{"formula": "[Ru(NO2)(H2O)5]²⁺ in aqueous solution", "case": "octahedral, doublet, ligand bound by 1 N; ligand, in any protonation state: nitrite", "xc": "ωB97M-V/SMD//B3LYP-D4 with no outer waters", "WBI between Ru and the ligand's donor N": 0.56, "minimum Ru–water Wiberg bond order": 0.23, "maximum ruthenium–water bond order (Wiberg)": 0.41}